Calculated properties

According to r2SCAN+rVV10, GaN (wurtzite), Ca content 8.33% and Si content 8.33% of cation sites ((0001) film, ε_xx = ε_yy = -2%, single SQS cell (Ga40Ca4Si4N48)) (remark: not checked against measurements) has an ε_⊥(0) relative to c at fixed strain of 9.55 and a static dielectric tensor component ε_33 at fixed strain of 10.88.
According to r2SCAN+rVV10, wurtzite ZnO with S on 2.08% of the anion sites (stress-free, Zn48O47S cell) (remark: not checked against measurements) has an ε_⊥(0) relative to c at fixed strain of 8.79 and a static dielectric tensor component ε_33 at fixed strain of 9.61.
At the r2SCAN+rVV10 level, ZnO (wurtzite), Ca content 8.33% of cation sites ((0001) film, ε_xx = ε_yy = +2%, single SQS cell (Zn44Ca4O48)) (remark: not checked against measurements) shows an ε_⊥(0) relative to c at fixed strain of 8.92 and a static dielectric tensor component ε_33 at fixed strain of 10.44.
At the r²SCAN level, AlN (wurtzite), B content 4.17% of cation sites ((0001) film, ε_xx = ε_yy = +2%, single SQS cell (Al46B2N48)) (remark: not checked against measurements) shows an ε_⊥(0) relative to c at fixed strain of 8.51 and a static dielectric tensor component ε_33 at fixed strain of 9.69.
At the r²SCAN level, wurtzite GaN alloyed with Zn at 8.33% of the metal sites and O at 8.33% of the non-metal sites (zero external stress, random alloy modelled by one Ga44Zn4N44O4 SQS) (remark: not checked against measurements) shows an ε_⊥(0) relative to c at fixed strain of 9.72 and a static dielectric tensor component ε_33 at fixed strain of 10.78.
At the HSE level, wurtzite-structure ZnO with 12.5% cation-site occupancy by aluminum and 6.25% charge-compensating metal-site vacancies (zero external stress, random alloy modelled by one Zn39Al6O48 SQS) (remark: not checked against measurements) shows an ε_⊥(0) relative to c at fixed strain of 7.89 and a static dielectric tensor component ε_33 at fixed strain of 9.52.
According to r2SCAN+rVV10, wurtzite Al0.75Sc0.25N alloyed with Mg at 2.08% of the metal sites and O at 2.08% of the non-metal sites (zero external stress, random alloy modelled by one Al35Sc12MgN47O SQS) has an ε_⊥(0) relative to c at fixed strain of 9.04 and a static dielectric tensor component ε_33 at fixed strain of 12.01.
At the r²SCAN level, AlN (wurtzite), Sc content 50% of cation sites (zero external stress, random alloy modelled by one Al24Sc24N48 SQS) shows an ε_⊥(0) relative to c at fixed strain of 10.25 and a static dielectric tensor component ε_33 at fixed strain of 17.02.
At the GGA-PBEsol level, wurtzite AlN with Zn on 12.5% of the cation sites and Mo on 4.17% of the cation sites (stress-free, one quasi-random Al40Zn6Mo2N48 cell) (remark: the gap is narrow, which makes responses unsure) shows an ε_⊥(0) relative to c at fixed strain of 10.03 and a static dielectric tensor component ε_33 at fixed strain of 12.80.
At the GGA-PBEsol level, wurtzite-structure Zn0.67Mg0.33O with 4.17% cation-site occupancy by cerium and 4.17% charge-compensating metal-site vacancies (zero external stress, random alloy modelled by one Zn28Mg16Ce2O48 SQS) (remark: not checked against measurements) shows an ε_⊥(0) relative to c at fixed strain of 8.66 and a static dielectric tensor component ε_33 at fixed strain of 12.27.
At the HSE level, Al0.75Sc0.25N (wurtzite), B content 2.08% of cation sites (zero external stress, random alloy modelled by one Al35Sc12BN48 SQS) shows an ε_⊥(0) relative to c at fixed strain of 9.08 and a static dielectric tensor component ε_33 at fixed strain of 12.10.
At the r²SCAN level, wurtzite GaN with La on 8.33% of the cation sites ((0001) film at 0% biaxial strain, one quasi-random Ga44La4N48 cell) (remark: not checked against measurements) shows an ε_⊥(0) relative to c at fixed strain of 11.20 and a static dielectric tensor component ε_33 at fixed strain of 12.54.
According to GGA-PBEsol, GaN (wurtzite), Mg content 8.33% and Sn content 8.33% of cation sites (zero external stress, random alloy modelled by one Ga40Mg4Sn4N48 SQS) (remark: not checked against measurements) has an ε_⊥(0) relative to c at fixed strain of 10.58 and a static dielectric tensor component ε_33 at fixed strain of 11.95.
According to r²SCAN, wurtzite Al0.67Sc0.33N:Ca (6.25% of cation sites) with compensating N vacancies (2.08% of N sites) (zero external stress, random alloy modelled by one Al29Sc16Ca3N47 SQS) has an ε_⊥(0) relative to c at fixed strain of 10.10 and a static dielectric tensor component ε_33 at fixed strain of 14.06.
At the DFT-LDA level, Al0.67Sc0.33N (wurtzite), Zn content 2.08% and Ti content 2.08% of cation sites (zero external stress, random alloy modelled by one Al30Sc16TiZnN48 SQS) shows an ε_⊥(0) relative to c at fixed strain of 10.04 and a static dielectric tensor component ε_33 at fixed strain of 14.70.
At the r²SCAN level, AlN (wurtzite), La content 8.33% of cation sites (zero external stress, random alloy modelled by one Al44La4N48 SQS) shows an ε_⊥(0) relative to c at fixed strain of 9.46 and a static dielectric tensor component ε_33 at fixed strain of 11.35.